DFT results

r2SCAN on HSE06 geometries predicts that N on O's site next to a vacancy of Zn in InGaZnO4 (P2/m) (Ga and Zn ordered in rows, charge -2, spin 1/2, on the O site with 2 Ga and 2 Zn at a mean 2.03 Å, about Cs symmetry, nucleus: O with 1 Zn at 2.13 Å and 3 In at 2.14 Å, 2.9 Å from the atom with the most spin) has a ¹⁷O quadrupolar coupling constant C_Q of 1.17 MHz and a ∫(ρ↑ − ρ↓) dV over the atom's Voronoi cell of 0.016 electrons. r2SCAN meta-GGA gives Cl_Ni at the Σ5(210)[001] STGB in NiAl (CsCl structure) (1.36 solutes per nm² of boundary) a nearest-neighbour Cl–Al spacing (minimum) of 2.19 Å, a Bader-analysis charge state of the chlorine solute (negative = electrons gained) of -1.16 e and a grain boundary expansion relative to the clean boundary, measured along the boundary normal of 0.14 Å. DFT-LDA gives polar orthorhombic (Pca21) Hf0.5Zr0.5O2 with Gd on 12.5% of the cation sites and Nb on 12.5% of the cation sites (fully relaxed (zero stress), one Hf12Zr12Gd4Nb4O64 SQS realization, single ferroelectric domain, Voigt axes 1 ∥ long lattice vector and 3 ∥ P counted from fluorite) (remark: not checked against measurements) a stiffness coefficient C44 of 84 GPa, a stiffness coefficient C55 of 86 GPa and a stiffness coefficient C66 of 126 GPa. RPBE predicts that interstitial B at the Σ3 (112)[1-10] symmetric tilt grain boundary in CsCl-type RuAl (one solute atom per 0.87 nm²) (remark: not checked against measurements) has a Rice-Wang change in work of separation per solute atom, solute at its most stable site on either fracture surface (negative if embrittling) of -0.42 eV. PW6B95-D3(BJ)//ωB97X-D3(BJ) predicts that the reactant complex of the gas-phase ligand exchange TaF5 + SiH3N(CH3)2 → Ta(N(CH3)2)F4 + SiH3F (singlet) (remark: not checked against measurements) has an enthalpy relative to the separated reactants at 298 K of -117.1 kJ/mol. HSE06-D3(BJ)//r2SCAN+rVV10 predicts that the etch step *Al + *OH + HF(g) + HF(g) → *Al-F + HF(g) + H2O(g) (HF turning OH into H2O, with a second HF as the proton's relay) on AlN(0001) with 0.75 ML OH and 0.25 ML H2O on the top-layer Al sites (1.00 nm² surface cell) (remark: one edge is a state of the slab's back; the polar slab has an unscreened field; the surface is metastable, as it has a lower form) has a calculated initial thin-slab band gap including surface states of 4.02 eV, an E_HOMO (slab, before reaction, vs. vacuum) of -7.55 eV and a LUMO level of the slab before the etch step (E_vac = 0) of -3.53 eV. PBEsol ΔSCF on r2SCAN+rVV10 geometries predicts that a Cl atom (in Cl3Mo; bonded to Mo, and to W of the surface) of the adsorbed product of the step MoCl4* → MoCl3* + Cl* (earlier: MoCl5 dissociates at its bond to Cl) on adsorbate-free W(110) (areal coverage of 0.88 per square nanometer) (remark: its lab check passed, but had no case like this; the product may have lower forms) has a Cl 2p3/2 core-electron binding energy (CEBE) from E_F on a scale anchored to one measured line of 198.95 eV. r2SCAN+rVV10 gives bis(ethylcyclopentadienyl)ruthenium adsorbed on a full inhibitor layer of benzenethiol (bound by PhSH → C6H5S* + ½ H2; 5.4 per nm²), less one molecule per cell, on clean copper (111) surface (1.48 nm² supercell) (remark: not checked against measurements) a molecular E_ads, negative for exothermic adsorption of -0.61 eV. HSE06 hybrid DFT predicts that wz-GaN:Mg,Hf with 16.7% Mg and 16.7% Hf as percentages of all cation sites (zero stress, one Ga32Mg8Hf8N48 special quasirandom structure (SQS)) (remark: not checked against measurements) has a kt2 (electromechanical coupling) of 9.0 %. r2SCAN-D4//ωB97X-D3(BJ) predicts that the gas-phase dissociative ionization e⁻ + SnHI → SnI + H⁺ + 2 e⁻ (remark: not checked against measurements) has a minimum energy thermochemically required for the reaction at 0 K of 16.01 eV. transition-state theory on r2SCAN+rVV10 gives the reaction O-H* + SiHCl3 → O-SiHCl2* + HCl on a-Al2O3 (7.2 OH/nm²) (supercell area 1.11 nm², p_gas = 10 Pa) (remark: this method missed its lab check on sticking probabilities; includes a surface proton's move; one patch of a glass that a learned potential made; other bonds change too; the slab has a lower form) an Arrhenius activation energy E_a with the adsorbed state as initial state, T = 250 °C of 0.11 eV, a log₁₀ of the Arrhenius prefactor for the surface reaction starting from the adsorbed state, in s⁻¹, at 250 °C of 12.9 and a log k (base 10, k in s⁻¹) for the surface reaction from the adsorbed state at 250 °C of 11.9. HSE06 hybrid DFT gives an O interstitial defect (O_i) in cubic gallium arsenide (ground-state structure at each charge state q) a ΔE_f (q = 0) at a hydrostatic volume change ΔV/V_0 = -1.5% of 92 meV, a ΔE_f (q = 0) at a hydrostatic volume change ΔV/V_0 = +1.5% of -90 meV, a change in defect formation energy at -2% biaxial strain in the (001) plane, most favorable orientation, charge state 0 of 130 meV and a change in defect formation energy at -1% strain under uniaxial stress along [110] for charge state 0, most favorable orientation of -3 meV. ωB97M-V//ωB97X-D3(BJ) predicts that the gas-phase dissociation SiH3(OCH2CF3)⁺ (in loosely held pieces) → SiH2(OCH2CF3)⁺ (rearranged) + H (remark: not checked against measurements) has a 0 K dissociation energy of -0.02 eV. r2SCAN+rVV10 predicts that tetrakis(dimethylamido)zirconium adsorbed on a full inhibitor layer of (dimethylamino)trimethylsilane (bound by SiMe3(NMe2) + H* → SiC3H9* + C2H7N; 3.0 per nm²) on hydroxylated monoclinic ZrO2(-111), with 4.5 bridging OH per nm² (1.33 nm² cell) (remark: not checked against measurements) has a molecular E_ads, negative for exothermic adsorption of -0.71 eV. HSE06 on r2SCAN geometries gives an excess Li atom in non-crystalline Ta3N5 (in charge state +1, E_F = (E_VBM + E_CBM)/2, averaged over the most favourable site per cell) (remark: not checked against measurements; a learned potential made the glass) a solution energy relative to a free Li atom of -4.45 eV. ωB97M-V//PBE0-D3(BJ) gives the gas-phase reaction Sr(NMe2)2 → SrH(NMe2) + MeN=CH2 (remark: not checked against measurements) a molar enthalpy of reaction, Δ_rH_m, at 298 K of 155.2 kJ/mol, a reaction free energy at 298 K and 1 bar of 104 kJ/mol, a reaction free energy at 500 K and 1 bar of 67 kJ/mol and a reaction free energy at 700 K and 1 bar of 29 kJ/mol. HSE06 on r2SCAN geometries gives the twin lamella three spacings thick on (111) in BN (F-43m) (both faces together, repeated every 50 Å) (remark: not checked against measurements) a calculated energy gap E_g of the pristine crystal (no fault) of 5.789 eV. ωB97M-V without VV10//ωB97X-D3(BJ) gives gaseous VO(NH2)3 (name: triamidooxovanadium) (remark: not checked against measurements) an electronic contribution to the mean static polarizability of 10.4 Å3. ωB97M-V//r2SCAN+rVV10 predicts that the reaction O-H* + SiH3(NEt2) → O-SiH3* + HNEt2 (first ligand exchange) on amorphous SiO2 with 4.1 OH per nm² (1.45 nm² cell) (remark: r2SCAN+rVV10 missed its lab check on barriers; one patch of a glass that a learned potential made) has an activation barrier relative to an intermediate of 0.14 eV, a saddle-point energy relative to the separated reactants of -0.94 eV, a reverse activation energy from the adsorbed products of 0.40 eV and an effective energy barrier including the desorption step (largest climb from any state to any later state) of 0.64 eV. HSE06 band edges on the r2SCAN+rVV10 line-up predicts that an orthorhombic (Pca2_1) Hf0.5Zr0.5O2(001) ferroelectric capacitor with Ti-terminated TiN(111) electrodes at zero bias (abrupt-interface monodomain model, ordered alloy 8 cation planes thick, TiN (rock salt) epitaxially strained to the film, P vs. cubic fluorite, added F coverage of 1/2 per outermost cation at the upper interface, P toward the lower interface) (remark: this method missed its lab check) has a conduction-band offset from the electrode Fermi level (P away from the interface) of 0.98 eV, a Φ_n (P pointing toward the interface) of 0.96 eV, a hole Schottky barrier height with polarization pointing away from the interface of 4.77 eV and a Φ_p (P pointing toward the interface) of 4.79 eV. HSE06 hybrid DFT predicts that monoclinic (P21/c) ZrO2 with Al on 6.25% of the cation sites, Gd on 6.25% of the cation sites and compensating vacancies on 3.12% of the O sites (stress-free, one quasi-random Zr28Al2Gd2O62 cell) (remark: not checked against measurements) has a pseudocubic short-axis length of 5.164 Å, a length of the middle pseudocubic axis of 5.166 Å and a long-axis lattice parameter of the pseudocubic cell of 5.359 Å. CCSD(T)//ωB97X-D3(BJ) predicts that F⁻ formation via the gas-phase ion-pair process CrF + e → F⁻ + Cr⁺ + e (remark: not checked against measurements) has a minimum energy thermochemically required for the reaction at 0 K of 8.47 eV. r2SCAN+rVV10 gives acetylacetone (enol) adsorbed on amorphous Si2N2O with 1.7 NH2, 3.4 OH and 3.4 NH per nm² (intact molecule, surface coverage 0.85 nm^-2) (remark: one small patch, and a learned potential made the glass; the surface is metastable, as it has a lower form) an energy cost of deforming the surface to its adsorbed geometry of 0.13 eV, an adsorbate preparation energy of 0.02 eV, an adsorbate-surface interaction energy relative to the deformed fragments of -0.95 eV and a nonlocal correlation contribution to the adsorption energy (dispersion) of -0.35 eV. r2SCAN-D4/SMD//B3LYP-D4 with no outer waters predicts that the aqueous equilibrium [Ni(H2O)6]²⁺ + C4H13N3 ⇌ [Ni(C4H13N3)(H2O)3]²⁺ + 3 H2O (ligand, in any protonation state: diethylenetriamine) (remark: the same calculation in ωB97M-V/SMD missed its lab check; the method's mean absolute error on like measurements is 8.8 log units) has a log stability constant (log₁₀ K) at 25 °C of 21.5. r2SCAN-D4//ωB97X-D3(BJ) gives the gas-phase ion-pair formation e⁻ + SiH3(OMe) → SiH2(OMe)⁺ + H⁻ + e⁻ (remark: not checked against measurements) a minimum energy thermochemically required for the reaction at 0 K of 10.22 eV. harmonic transition-state theory on RPBE//rev-vdW-DF2 predicts that cyclo[CH(SiI3)CHCHCHCH](ads) → C5H5(ads) + SiI3(ads) over Si-terminated CoSi2 (111) (remark: the reactant is unbound in this method, so this means little) has a log10 of the rate constant of the forward reaction in s⁻¹ at 200 °C of 2.7, a log10 of the rate constant of the forward reaction in s⁻¹ at 300 °C of 4.7 and a log10 of the rate constant of the forward reaction in s⁻¹ at 400 °C of 6.2. B2GP-PLYP-D3(BJ)//ωB97X-D3(BJ) gives the gas-phase dissociation ZnMe2(NCMe) → ZnMe2 + MeCN (NCMe: acetonitrile) (remark: not checked against measurements) a BDE(0 K) of 0.17 eV. r2SCAN meta-GGA gives an O vacancy in amorphous In-Ga-Zn oxide (In:Ga:Zn = 2:3:1) (mean over O sites bonded to 2 In + 2 Ga) (remark: a learned potential made the glass; not checked against measurements) an energy relative to the average O site, charge +2 of 0.05 eV. r2SCAN meta-GGA gives an O atom (bonded to 3 Zn; 2.75 Å from the defect) at interstitial H (charge +1; as a hydroxyl; nearest metals In at 2.6 Å, In at 2.7 Å, Zn at 2.7 Å, Zn at 2.8 Å and Zn at 3.0 Å) in amorphous indium gallium zinc oxide with an atomic ratio of In:Ga:Zn = 2:1:2 (remark: not checked against measurements; a learned potential made the glass; without the cell's charged background, about 0.2 eV higher per unit of positive charge; with the core hole its sign may differ) a ΔE_B(O 1s, initial state) with respect to the pristine-film O average of -0.30 eV and an initial-state chemical shift of the O 1s XPS binding energy from the same atom's defect-free value of 0.08 eV. r2SCAN+rVV10 gives polar orthorhombic (Pca21) ZrO2 with Ga on 3.12% of the cation sites and Ta on 3.12% of the cation sites (stress-free, one quasi-random Zr30GaTaO64 cell, single domain, axis 1 the long one and 3 along the polarization as counted from fluorite) (remark: not checked against measurements) a stiffness coefficient C44 of 83 GPa, a stiffness coefficient C55 of 84 GPa and a stiffness coefficient C66 of 119 GPa. ωB97X-D3(BJ) gives gaseous AlCl2(PH3)⁻ (singlet, in loosely held pieces, anion of: dichloro(phosphine)aluminium) an Al Hirshfeld charge of -0.12 e and a Hirshfeld net atomic charge on each chlorine of -0.41 e. PBEsol + dilute-defect thermodynamics gives dihafnium silicide (I4/mcm) (Hf-rich by 0.2 at.%) (remark: the same calculation in r2SCAN missed its lab check on diffusion in compounds) a total effective activation energy (vacancy formation plus migration) for diffusion perpendicular to the c axis by Hf vacancies at 300 °C of 6.88 eV.